germanium vacancy close to the interface between SiO$_{2}$ and Si$_{0.5}$Ge$_{0.5}$(001) strained to the Si lattice constant, 4.9 Å into the Si0.5Ge0.5 from interface 1, at a site bonded to 2 Ge + 2 Si / HISS (remark: one site in one model; one charge is only metastable; the same calculation in HSE06 missed its lab check) / trap energy E$_{T}$ − E$_{V}$ for the +1/0 transition, with respect to the Si$_{0.5}$Ge$_{0.5}$ valence band: -0.08 eV